Computed values

Task: estimate the r2SCAN+U result for Al2VF9 (P-3m1) (remark: the magnetic order is undecided).
Answer: magnetic moment 0.17 μB per atom

Task: estimate the r2SCAN meta-GGA result for trigonal U₂Pt₅In₄ (P3̄m1, #164).
Answer: magnetic moment 0.00 μB per atom

Task: estimate the r2SCAN+rVV10 result for orthorhombic LaYSeS₂ (Cmc2₁, #36).
Answer: magnetic moment 0.00 μB per atom

Q: What does r2SCAN+rVV10 give for monoclinic MnPO₄ (C2/c, #15)?
A: The magnetic moment is 0.67 μB per atom.

Q: What does r2SCAN meta-GGA give for tetragonal LiMn₂AsS (P4mm, #99)?
A: The magnetic moment is 0.00 μB per atom.

Task: estimate the r2SCAN meta-GGA result for orthorhombic KCu₂TaSe₄ (Ama2, #40).
Answer: magnetic moment 0.00 μB per atom

Task: estimate the r2SCAN+rVV10 result for CsMn2AsS (Cmmm).
Answer: magnetic moment 0.00 μB per atom

Q: What does r2SCAN+rVV10 give for monoclinic Cs₂NaAcI₆ (C2/m, #12)?
A: The magnetic moment is 0.00 μB per atom.

Q: What does r2SCAN meta-GGA give for trigonal TiVSe₂ (P3̄m1, #164)?
A: The magnetic moment is 0.00 μB per atom.

Q: What does r2SCAN meta-GGA give for trigonal ordered ScMg₁.₅Zn₃.₅ (P3̄m1, #164)?
A: The magnetic moment is 0.00 μB per atom.

Q: What does r2SCAN+D4 give for triclinic TaTe₂Br₆ (P1̄, #2)?
A: The magnetic moment is 0.00 μB per atom.

Q: What does r2SCAN meta-GGA give for CePtCu4 (F-43m)?
A: The magnetic moment is 0.00 μB per atom.

Q: What does HSE06 hybrid DFT give for monoclinic CrS?
A: The magnetic moment is 0.00 μB per atom.

Q: What does r2SCAN meta-GGA give for monoclinic Ba₂SiS₄ (P2₁/m, #11)?
A: The magnetic moment is 0.00 μB per atom.

Task: estimate the r2SCAN meta-GGA result for tetragonal GdZr₄C₅ (P4/nmm, #129) (remark: the magnetic order is undecided).
Answer: magnetic moment 0.71 μB per atom

Task: estimate the HSEsol result for cubic TlGeBr₃.
Answer: magnetic moment 0.00 μB per atom

Q: What does r2SCAN+D4 give for triclinic C₅H₂N₃Cl (P1, #1)?
A: The magnetic moment is 0.00 μB per atom.

Q: What does r2SCAN+U give for monoclinic LiCr₃O₈ (C2/m, #12)?
A: The magnetic moment is 0.00 μB per atom.

Task: estimate the r2SCAN meta-GGA result for trigonal LiInF₄ (P3, #143).
Answer: magnetic moment 0.00 μB per atom

Q: What does r2SCAN meta-GGA give for tetragonal V₂CN (P4/mmm, #123)?
A: The magnetic moment is 0.00 μB per atom.

Q: What does GGA-PBE give for orthorhombic SrCaSc₂O₅ (Cmcm, #63)?
A: The magnetic moment is 0.00 μB per atom.

Task: estimate the HSE06 hybrid DFT result for tetragonal NaMnAs (P4/nmm, #129).
Answer: magnetic moment 0.00 μB per atom

Q: What does r2SCAN+U give for Fe3TiO6 (P1)?
A: The magnetic moment is 0.40 μB per atom.

Q: What does r2SCAN+rVV10 give for Pb4Hg3Br10 (I422)?
A: The magnetic moment is 0.00 μB per atom.